DFT results

amorphous SiO2 with 4.1×10¹⁴ OH/cm², bis(ethylcyclopentadienyl)ruthenium adsorbed on a full inhibitor layer of butanoic acid (bound by nPrCOOH + OH* → C4H7O2* + H2O; 3.4 per nm²), less one molecule per cell,, supercell area of 1.45 nm² by transition-state theory on HSE06-D3(BJ)//r²SCAN+rVV10 (remark: not checked against measurements; one patch of a glass that a learned potential made; the slab has a lower form; with estimated vibrations) => Arrhenius desorption activation energy of the intact molecule at 250 °C 0.68 eV, base-10 logarithm of the rate constant for desorption of the intact molecule in s⁻¹ at 150 °C 10.1, base-10 logarithm of the rate constant for desorption of the intact molecule in s⁻¹ at 250 °C 11.7, base-10 logarithm of the rate constant for desorption of the intact molecule in s⁻¹ at 350 °C 12.7
amorphous Si3N4 surface with 4.3 NH2 nm⁻² and 4.3 NH nm⁻², tetrakis(dimethylamido)hafnium adsorbed on a full inhibitor layer of dichlorodimethylsilane (bound by SiMe2Cl2 + H* → SiC2H6Cl* + HCl; 2.6 per nm²), less one molecule per cell,, supercell area of 1.16 nm² by transition-state theory on optB88-vdW//r²SCAN+rVV10 (remark: not checked against measurements; one patch of a glass that a learned potential made; the slab has a lower form; with estimated vibrations) => Arrhenius desorption activation energy of the intact molecule at 250 °C 1.02 eV, base-10 logarithm of the rate constant for desorption of the intact molecule in s⁻¹ at 150 °C 6.9, base-10 logarithm of the rate constant for desorption of the intact molecule in s⁻¹ at 250 °C 9.3, base-10 logarithm of the rate constant for desorption of the intact molecule in s⁻¹ at 350 °C 10.8